{"formula": "diffusion of the pair of substitutional Cl and a vacancy on Si sites along the coincidence interface of Si-terminated NiSi2(111) with Ti-terminated TiN(111)", "case": "matched at 7:12 surface cells, rotated by 10.9°, TiN strained by -2.8% and -2.8%", "xc": "DFT (r2SCAN)", "remark": "this method missed its lab check; an idealized interface", "defect segregation energy with respect to bulk NiSi₂ (negative = bound) [eV]": -0.86}